DFT results

[RPBE//rev-vdW-DF2] cyclopentadienylrhodium (RhCp) adlayer on Rh(100), slab cell with a surface area of 1.82 nm² (remark: not checked against measurements; at best metastable in rev-vdW-DF2; lies above a mixture of thinner and denser layers in rev-vdW-DF2): integral formation energy per adsorbate at 5.0 nm⁻², Rh(s)/CH4(g)/H2(g) references = 7.11 eV
[r²SCAN+rVV10//rev-vdW-DF2] Al-terminated Ni2Al3(10-11) with an adlayer of H atoms, slab cell with a surface area of 1.21 nm² (remark: not checked against measurements; the surface itself rearranges): mean reaction energy per adsorbate for forming the adlayer from H2(g), at 14.9 nm⁻² = -0.16 eV, mean reaction energy per adsorbate for forming the adlayer from H2(g), at 16.5 nm⁻² = -0.15 eV, mean reaction energy per adsorbate for forming the adlayer from H2(g), at 20.7 nm⁻² = -0.11 eV
[RPBE//rev-vdW-DF2] adlayer of CuCp on Al/Cu-terminated η2-CuAl(001) (axes b < c < a), slab cell with a surface area of 1.48 nm² (remark: not checked against measurements): integral formation energy per adsorbate at 0.7 nm⁻², Cu(s)/CH4(g)/H2(g) references = 6.41 eV, integral formation energy per adsorbate at 1.4 nm⁻², Cu(s)/CH4(g)/H2(g) references = 6.51 eV, integral formation energy per adsorbate at 2.0 nm⁻², Cu(s)/CH4(g)/H2(g) references = 6.47 eV, integral formation energy per adsorbate at 2.7 nm⁻², Cu(s)/CH4(g)/H2(g) references = 6.59 eV, integral formation energy per adsorbate at 3.4 nm⁻², Cu(s)/CH4(g)/H2(g) references = 6.85 eV, integral formation energy per adsorbate at 4.1 nm⁻², Cu(s)/CH4(g)/H2(g) references = 7.04 eV
[RPBE//rev-vdW-DF2] adlayer of iPr-amd on Al-terminated NiAl(100), 1.49 nm² cell, iPr-amd: N,N'-diisopropylacetamidinate (remark: not checked against measurements; a forced packing, past saturation): mean formation energy per adsorbate at 2.7 per nm², referenced to CH4(g), NH3(g) and H2(g) = 10.43 eV
[RPBE//rev-vdW-DF2] an adlayer of atomic P on Al/Ru-terminated RuAl(110), 1.01 nm² cell (remark: not checked against measurements; at best metastable in rev-vdW-DF2): E_f per adsorbate at 16.8 nm⁻² (average, referenced to PH3(g) and H2(g)) = -0.39 eV
[optB88-vdW//rev-vdW-DF2] CH3O adlayer/Al-terminated D0₂₃-ZrAl3(110), slab cell with a surface area of 1.47 nm² (remark: not checked against measurements; the surface itself rearranges; may be far too high, as forms that rebuild the surface were set aside): mean formation energy per adsorbate at 11.6 per nm², referenced to CH4(g), H2O(g) and H2(g) = -0.24 eV, mean formation energy per adsorbate at 12.9 per nm², referenced to CH4(g), H2O(g) and H2(g) = -0.04 eV
[r²SCAN+rVV10//rev-vdW-DF2] EtCp/CoSi2(110) (Co/Si-terminated), slab cell with a surface area of 1.21 nm² (remark: not checked against measurements): E_f per adsorbate at 0.8 nm⁻² (average, referenced to CH4(g) and H2(g)) = 6.74 eV, E_f per adsorbate at 1.6 nm⁻² (average, referenced to CH4(g) and H2(g)) = 6.75 eV, E_f per adsorbate at 2.5 nm⁻² (average, referenced to CH4(g) and H2(g)) = 6.78 eV, E_f per adsorbate at 3.3 nm⁻² (average, referenced to CH4(g) and H2(g)) = 7.01 eV, E_f per adsorbate at 4.9 nm⁻² (average, referenced to CH4(g) and H2(g)) = 7.52 eV